According to DFT-r2SCAN, a Zn atom (bonded to 4 O; 3.79 Å from the defect) at an O vacancy (charge +2; the missing O was bonded to 1 In and 2 Ga; nearest metals Ga at 2.2 Å, In at 2.5 Å, Ga at 2.7 Å, Ga at 3.2 Å and In at 3.7 Å) in amorphous InGaZnO4 (cooled at 3 K/ps) (remark: not checked against measurements; a learned potential made the glass; includes a lasting rearrangement of the glass; without the cell's charged background, about 0.2 eV higher per unit of positive charge; with the core hole its sign may differ) has a Zn 1s BE shift (initial state only) vs. mean Zn BE of the defect-free film of -0.45 eV and a Zn 1s binding energy shift in the initial-state approximation, relative to the same atom without the defect of -0.21 eV.
At the r2SCAN+rVV10 level, an N atom (in C4H13N2OSn; bonded to 2 C and Sn; one of 2 alike) of the adsorbed product of the step O-Sn(NMe2)3* + H2O → O-Sn(NMe2)2(OH)* + HNMe2 (earlier: Sn(NMe2)4 binds at O-H and loses NMe2 as HNMe2) on (101)-oriented α-cristobalite SiO₂ with a single-silanol surface concentration of 4.9 × 10¹⁴ cm⁻² (surface coverage 0.61 nm⁻²) (remark: the product may have lower forms) shows a bond distance R(N–C) of 1.46 Å, a bond distance R(N–Sn) of 2.01 Å and a perpendicular height above the outermost heavy atom of the adsorbate-free substrate of 2.5 Å.